Calculated properties

Cu in Fm-3m, interstitial H paired with Zn substituting for Cu, 108-site supercell, pair separation 3.99 Å, 1 common host neighbor, H coordinated by 6 Cu | r2SCAN meta-GGA | relaxation volume difference ΔΩ_rel (pair minus sum of isolated defects) -0.1 Å³ | largest displacement among the host lattice atoms 0.04 angstrom | Zn Bader charge 0.28 e | minimum Zn-Cu distance 2.52 angstrom | offset Δr(Zn) from the lattice site 0.01 angstrom | H Bader charge -0.28 e
SiO2 on GaN(1-100), Ga atom (bonded to 1 O at 1.87 Å and 3 N at 1.92 to 2.07 Å; 2.8 Å from the defect's centre; 1.6 Å into the GaN from the interface) at an N vacancy with added 2 H (charge 0; spin moment 1 μB; 0.3 Å into the amorphous SiO2 from the interface) in a stack | HSE06 hybrid DFT (remark: one small model of the interface; atoms move off their sites; a lower structure may be missing) | q_IAO(Ga) in the ground state 0.94 e
amorphous Ga-Zn oxide (Ga:Zn = 5:1), O atom (bonded to 3 Ga; 3.21 Å from the defect) at an O vacancy with one H 4.0 Å away (charge +1; as H on metal; the missing O was bonded to 3 Ga; the metals nearest to the vacant site are Ga at 1.7 Å, Ga at 2.1 Å, Ga at 2.4 Å, Ga at 3.0 Å and Ga at 3.4 Å) | LAK on r²SCAN geometries (remark: such values missed their lab check; a learned potential made the glass; includes a lasting rearrangement of the glass) | ¹⁷O C_Q 3.96 MHz
Mg3CdTe4 in P-43m, interstitial Pt, an ordered alloy | r²SCAN+rVV10 with HSE06 band edges (remark: a lower state may be missing; spin-orbit coupling matters here, and is left out; less sure for a partly filled d or f shell; a charge may not be stable; the host's gap may be too narrow) | ε(2+/+) − Ev 0.07 eV | Ec − ε(2+/+) 2.69 eV | ε(0/-) − Ev 2.65 eV | Ec − ε(0/-) 0.10 eV | ε(-/2-) − Ev 2.67 eV | Ec − ε(-/2-) 0.09 eV
1L-MoS2, etch step O3(g) → O (on 1 S) + O2 (near the surface, with no covalent bond to it) (O3 breaking its O-O bond), A = 1.40 nm² per surface cell | transition-state theory on rev-vdW-DF2//r²SCAN+rVV10 (remark: not checked against measurements; a spin crossing wasn't calculated) | log10 of the pseudo-first-order rate constant in s⁻¹ per free site, from the gas at 1 Torr and 25 °C -3.1 | log10 of the pseudo-first-order rate constant in s⁻¹ per free site, from the gas at 1 Torr and 250 °C -0.5 | log10 of the pseudo-first-order rate constant in s⁻¹ per free site, from the gas at 1 Torr and 600 °C 1.1 | log10 of the rate coefficient in s⁻¹ for crossing the activation barrier from the adsorbed state, 25 °C 3.7 | log10 of the rate coefficient in s⁻¹ for crossing the activation barrier from the adsorbed state, 250 °C 7.6
reaction MoCp2Cl2* → MoCp2Cl* + Cl* on Mo(110) precovered with 11.4 H per nm², lateral cell area: 1.75 nm² | optB88-vdW//rev-vdW-DF2 (remark: the same calculation in rev-vdW-DF2 missed its lab check on clean surfaces' barriers; any barrier to entering the layer is left out) | apparent activation barrier, referenced to the gas-phase reactant -2.36 eV
hydroxylated (-111) surface of monoclinic ZrO2 with 4.5 bridging OH groups per nm², C atom (bonded to H and 2 C; one of 5 alike) of intact adsorbed PhSH, surface coverage 0.75 nm⁻² | PBEsol ΔSCF on r²SCAN+rVV10 geometries (remark: its lab check passed, but had no case like this; at best metastable, as a reacted form is lower) | binding energy Eb of the carbon 1s level with respect to the vacuum level of the surface without adsorbates (calibrated to one measured line) 289.69 eV
O vacancy with 2 N in place of 2 O beside it near the interface of Al2O3 on Al0.25Ga0.75N(0001), interface 1, Al0.25Ga0.75N (0001) (Ga face)/amorphous Al2O3, d = 0.8 Å into the Al2O3 | HSE06 hybrid DFT (remark: one site in one model; this method missed its lab check) | Fermi-contact term A_iso for N-14, atom of highest spin density, q = +3 21.2 MHz
O vacancy with added N near the Al2O3/Ge(001) interface, 0.4 Å from the upper (001) face of Ge, interface 1, into amorphous Al2O3 | r2SCAN meta-GGA (remark: one site in one model; includes a wider rearrangement of the stack; the carrier is trapped on other atoms nearby; its rebonding leaves an atom further out short of a bond; not checked against measurements) | binding energy with respect to atomic N (positive = exothermic binding), q = -1 → -1 5.82 eV
an O vacancy with added 2 H near the interface of monoclinic HfO2(001) on amorphous SiO2, 2.5 Å into the monoclinic HfO2 from interface 1 | r2SCAN meta-GGA (remark: one site in one model; not checked against measurements) | passivation reaction energy (negative if exothermic) exchanging atoms with H2 molecules (Fermi level at mid-gap of monoclinic HfO2) -1.18 eV
amorphous In-Ga-Zn oxide (In:Ga:Zn = 1:2:1), O atom (bonded to 1 In, 1 Ga and 1 Zn; 3.04 Å from the defect) at an O vacancy holding two H (charge +2; as one H on metal and a hydroxyl; the missing O was bonded to 1 In, 1 Ga and 1 Zn; nearest metals Zn at 1.9 Å, Ga at 2.1 Å, In at 2.9 Å, Ga at 3.3 Å and Ga at 3.3 Å) | r2SCAN meta-GGA (remark: such values missed their lab check; a learned potential made the glass) | ¹⁷O C_Q 5.96 MHz | quadrupole asymmetry parameter η 0.58
bare β-Si3N4(10-10), C atom (bonded to 3 H and C) of intact adsorbed EtSH, coverage 0.76 per nm² | PBEsol ΔSCF on r²SCAN+rVV10 geometries (remark: its lab check passed, but had no case like this) | binding energy Eb of the carbon 1s level with respect to the vacuum level of the surface without adsorbates (calibrated to one measured line) 291.10 eV
clean platinum (111) surface, reaction H2O → OH* + H* (dissociative adsorption), lateral cell area of 1.07 nm² | transition-state theory on r²SCAN+rVV10 (remark: this method missed its lab check on barriers; its electronic state is in doubt) | lg(k/s⁻¹), adsorbed state → TS, at 300 °C 4.8 | lg(k/s⁻¹), adsorbed state → TS, at 400 °C 5.8
ZrN in Fm-3m, Ge dopant on a N site (Ge_{N}), rich limits from the elemental reference phases or the onset of spontaneous vacancy formation, neglecting secondary compound phases | r2SCAN meta-GGA (remark: not checked against measurements) | solution energy of Ge under Zr-rich conditions, relative to bulk Ge 2.55 eV | solution energy of Ge under N-rich conditions, relative to bulk Ge 4.77 eV
single Sc atom on suspended single-layer 1T-TiS2 with one V_S in the top face, adsorption site on approach from below | r²SCAN+rVV10 (remark: the spin state depends on the k-mesh) | Hirshfeld atomic spin moment, Sc 0.06 Bohr magnetons | spin moment of the whole cell (N↑ − N↓) 4.99 Bohr magnetons
α-cristobalite SiO2(101) with a single-silanol density of 4.9 nm⁻², band of the rock of CH3 bonded to Si (mixed with the antisymmetric Si-C stretch of CH3 bonded to Si; the 2nd highest in wavenumber of 3 such; 2 modes per cell) at the reacting site before the step O-SiMe3* + Si2Cl6 → O-Si(SiCl3)Cl2* + SiMe3Cl (earlier: SiMe3(NMe2) binds at O-H and loses NMe2 as HNMe2; SiCl3 = trichlorosilyl), A_cell = 1.6 nm² | DFT (PBEsol) (remark: not checked against measurements) | IR intensity per cell from the dynamic dipole normal to the surface 0.1 km/mol
Re interstitial inside the layer of free-standing monolayer 2H-WSe2 | r²SCAN+rVV10 (remark: the same atoms are lower as another defect; its charges may be different centres; such values missed their lab check) | ε(0/-) − Ev 1.18 eV | Ec − ε(0/-) 0.52 eV | (0/-1) charge transition level relative to the vacuum level -4.17 eV
the reaction CH3CH2OH* → CH3CH2O* + H* on Ru(0001) precovered with 9.8 O per nm², 1.02 nm² cell | rev-vdW-DF2 (remark: this method missed its lab check on clean surfaces' barriers) | intrinsic activation energy of the surface step, from the adsorbed reactant 1.21 eV | reverse reaction barrier with respect to separately adsorbed products 0.83 eV | ETS(covered) − ETS(clean), both relative to the gas phase 0.16 eV
bixbyite Y2O3, complex formed by a N dopant on an O site and a N dopant on an O site (N_{O}–N_{O}), energetically preferred configuration in each charge state | r2SCAN meta-GGA (remark: not checked against measurements) | V_rel (q = +3, EF = VBM) 12.1 Å³ | relaxation volume at charge +3, Fermi level at the bottom of the conduction band 25.2 Å³
baddeleyite-type HfO2, complex formed by a Zr dopant on a Hf site and a La dopant on a Hf site (Zr_{Hf}–La_{Hf}), spin state with total moment 1 μB for defect charge 0 and 0 μB for defect charge -1 | r2SCAN meta-GGA (remark: this method missed its lab check) | ε(0/-) − Ev 0.16 eV | Ec − ε(0/-) 4.43 eV
cubic BAs, Ti dopant on a B site (Ti_{B}), energetically preferred configuration in each charge state | r2SCAN meta-GGA (remark: not checked against measurements) | V_rel (q = +1, EF = VBM) 14.8 Å³ | relaxation volume at charge +1, Fermi level at the bottom of the conduction band 13.7 Å³ | ∂E^f/∂ε_biax, (001) plane, tensile ε > 0, q = +1, EF = VBM -200 meV/% | strain derivative of the defect formation energy for uniaxial stress along [110] (tensile strain positive), charge state +1, EF at the VBM, minimum over defect orientations -170 meV/% | maximum strain derivative of the defect formation energy over orientations, uniaxial tension along [110], charge state +1, Fermi level at the VBM -26 meV/%
N on O's site near the interface of amorphous Al2O3 on amorphous InGaZnO4, 0.4 Å into the amorphous Al2O3 from interface 2, at a site bonded to 2 Al + 2 In | HSE06 hybrid DFT (remark: one site in one model; shallow levels aren't counted; includes a wider rearrangement of the stack; a more oxidized form may be more stable) | preferred charge state for a Fermi level at the valence band top of amorphous InGaZnO4 5 e | most stable charge state when EF lies at the CBM of a-InGaZnO4 -1 e
Si-C bond-breaking step in wet etching of low-k SiCOH (modeled by the Si(CH3)(OH)2-CH3 cluster) by aqueous HF2⁻, explicit solvation by 3 further H2O, 1 mol dm⁻³ etchant, by an associative mechanism | DLPNO-CCSD(T)/CBS//B3LYP-D4 plus ωB97M-V/SMD solvation (remark: this method missed its lab check) | reactant-complex free energy at 25 °C, referenced to the free reactants 18.4 kJ mol⁻¹ | ΔG‡(TS1) vs. separated reactants (Si–F formation, 25 °C) 67.1 kJ mol⁻¹ | ΔG(INT) vs. separated reactants (adduct, 25 °C) 63.8 kJ mol⁻¹ | Gibbs free energy of TS2 (Si–C bond cleavage with H transfer) relative to the separated reactants at 25 °C 156.1 kJ mol⁻¹ | Gibbs energy ΔG of the post-reactive complex relative to the reactants at infinite separation (25 °C) -91.4 kJ mol⁻¹
Ca-substituted wurtzite ZnO (25% cation-site substitution), (0001) epitaxial film, +3% biaxial strain, alloy modeled by one Zn36Ca12O48 SQS | DFT (PBEsol) (remark: not checked against measurements) | unit-cell dimension a 3.466 angstrom | unit-cell dimension along the c axis 5.010 angstrom
unpassivated Si(100) with a p(2×2) buckled-dimer reconstruction, reaction ZrCl4 → ZrCl3* + Cl* (dissociative adsorption), lateral cell size 1.18 nm² | HSE06-D3(BJ)//r²SCAN+rVV10 (remark: r2SCAN+rVV10 missed its lab check on barriers; a higher saddle may lie on the way; the saddle covers only a later part of the step; the saddle covers only part of the step) | activation energy of the backward reaction 0.06 eV
H-covered Ge(100)-(2×1) at 1 ML (one H per dimer atom), reaction Ge-H* + Ti(NMe2)4 → Ge-NMe2* + TiH(NMe2)3 (ligand's swap with surface hydrogen), lateral cell area of 1.28 nm² | ωB97M-V//r²SCAN+rVV10 (remark: not checked against measurements) | adsorption energy before reaction (negative if bound) -0.77 eV | net reaction energy including product desorption, from separated reactants to separated products 0.73 eV | product-complex energy relative to the separated reactants (products adsorbed, not yet desorbed) -0.07 eV | desorption energy of the gaseous product 0.80 eV
gas-phase dissociative electron attachment e⁻ + NbF4(NHtBu) → NbF3(NHtBu) + F⁻ | B2GP-PLYP-D3(BJ)//ωB97X-D3(BJ) (remark: not checked against measurements) | thermochemical reaction threshold ΔE(0 K) 1.93 eV
amorphous Al2O3 on amorphous In3GaZn2O8, O atom (bonded to 1 H at 0.96 Å, 1 Al at 1.91 Å and 1 In at 2.11 Å; bonded to the added H; 0.6 Å into the amorphous In3GaZn2O8 from the interface) at an In vacancy with added 2 H (charge -1; 2.0 Å into the amorphous In3GaZn2O8 from the interface) in a stack | r²SCAN ΔSCF on HSE06 geometries (remark: atoms' shifts narrowly missed their lab check; one small model of the interface) | O 1s binding energy shift relative to the average inside the defect-free amorphous In3GaZn2O8 1.13 eV
tetragonal SrTiO3 in I4/mcm, Tc on Ti's site, charge -1, spin 1, about C2h symmetry, nucleus: Ti with 6 O at 1.92 to 1.99 Å, 3.9 Å from the atom with the most spin, mean of 2 alike | DD-PBE0 on HSE06 geometries (remark: some of the distortion may be the host's own) | net spin within the atom's Voronoi cell 0.031 electrons
NbC in Fm-3m, [111] tensile deformation with full transverse and shear relaxation | DFT (PBEsol) | true axial stress σt under 1% tensile strain 4.46 GPa | true axial stress σt under 2.5% tensile strain 11.1 GPa | true axial stress σt under 5% tensile strain 21.6 GPa | true axial stress σt under 7.5% tensile strain 31.5 GPa | true axial stress σt under 10% tensile strain 40.8 GPa
amorphous In-Ga-Zn oxide (In:Ga:Zn = 1:3:2), Ga atom (neighbours O at 1.84, 1.84 and 1.87 Å; nearest metal Zn at 2.79 Å; 1.93 Å from the defect) with the most spin in its sphere at an O vacancy with one H 3.9 Å away (charge 0; as H on metal; the missing O was bonded to 2 Ga and 1 Zn; the metals nearest to the vacant site are Zn at 1.4 Å, Ga at 1.9 Å, Ga at 2.3 Å, Zn at 3.1 Å and Zn at 3.7 Å) | LAK on r²SCAN geometries (remark: not checked against measurements; a learned potential made the glass; the isotropic part lacks core polarization; this form is never the stable one in HSE06) | ⁶⁹Ga isotropic hyperfine coupling constant 1393 MHz | principal hyperfine parameter Aii(⁶⁹Ga), smallest by absolute value 1318 MHz | intermediate-magnitude principal value of the ⁶⁹Ga hyperfine tensor 1320 MHz | principal value of A(⁶⁹Ga) with the largest magnitude 1540 MHz
intermediate in the aqueous oxidation of the Si-Si bond of SiF3-Si(SiH3)2GeH3 (a cluster model of SiGe) by H2O2, 3 further explicit waters, etchant at 1 mol/L, multistep oxidation; at this point: adduct | B3LYP-D4/C-PCM | internuclear distance of the scissile Si–Si bond to the leaving group 2.361 angstrom | Si–O distance to the incoming group 1.803 angstrom | angle between the newly formed bond and the leaving-group bond 86 degrees